DFT results

Calculations on a defect pair of substitutional Mg on the Al site and substitutional Zn on the Al site in α-Al₂O₃ (charge 0, spin 1, about C1 symmetry, nucleus: O with 3 Al at 1.87 to 2.00 Å and 1 Zn at 2.05 Å, 2.63 Å from the atom with the most spin) with DD-PBE0 on HSE06 geometries yield an isotropic hyperfine interaction with the oxygen-17 nucleus of -11.7 MHz, an anisotropic ¹⁷O hyperfine coupling constant b (A∥ = a + 2b) of -13.4 MHz and a Voronoi atomic spin population ρ of 0.154 electrons.
With DD-PBE0 on HSE06 geometries, we obtain for a defect pair of substitutional Mg on the Hf site and the Cu interstitial in monoclinic HfO₂ (space group P2₁/c, #14) (charge +2, spin 1/2, about C1 symmetry, nucleus: O with 3 Hf at 2.03 to 2.19 Å, 2.72 Å from the atom with the most spin) an isotropic hyperfine interaction with the oxygen-17 nucleus of -8.65 MHz, an anisotropic ¹⁷O hyperfine coupling constant b (A∥ = a + 2b) of -9.28 MHz, a nuclear quadrupole coupling constant of ¹⁷O of -0.86 MHz and a Voronoi atomic spin population ρ of 0.052 electrons.